Ta3SeI7 in No. 186 | PBE+D3(BJ) | calculated energy gap 0.55 eV